| crystal | symmetry | system | theory | remark | ²⁷Al isotropic hyperfine coupling constant [MHz] | b(²⁷Al) = (A∥ − A_iso)/2 [MHz] |
|---|---|---|---|---|---|---|
| α-Al2O3 | R-3c | Ga–vacancy defect pair (Ga_Al–V_O), charge -1, spin 1/2, about C1 symmetry, nucleus: Al with 5 O at 1.79 to 2.09 Å, 2.51 Å from the atom with the most spin | HSE06 hybrid DFT | the isotropic part lacks core polarization | 292 | 15.3 |
| wurtzite AlN | - | Li–H defect pair (Li_Al–H_i), charge 0, spin 1/2, about Cs symmetry, nucleus: Al with 4 N at 1.87 to 1.93 Å and 1 Li at 2.62 Å, 1.93 Å from the atom with the most spin | DD-PBE0 on HSE06 geometries | the isotropic part lacks core polarization | -23.1 | 1.60 |
| wurtzite GaN | P63mc | Al on Ga's site next to Mn on Ga's site, charge -1, spin 5/2, about C1 symmetry, nucleus: Al with 4 N at 1.85 to 1.91 Å, part of the defect, 3.18 Å from the atom with the most spin | HSE06 hybrid DFT | the isotropic part lacks core polarization | 2.43 | 0.57 |
| C | Fd-3m | Al on C's site next to interstitial C, charge -2, spin 1/2, about Cs symmetry, nucleus: Al with 5 C at 1.80 to 2.04 Å, part of the defect, 2.4 Å from the atom with the most spin | HSE06 hybrid DFT | the isotropic part lacks core polarization | 3.56 | 0.98 |
| HfZrO4 | Pc | Al on Hf's site next to La on Hf's site, polar orthorhombic phase, Hf and Zr in alternate (001) planes, charge -1, spin 1/2, about C1 symmetry, nucleus: Al with 6 O at 1.88 to 2.02 Å, part of the defect, 1.88 Å from the atom with the most spin | r²SCAN on HSE06 geometries | this charge is never the stable one; the isotropic part lacks core polarization | -27.1 | 0.77 |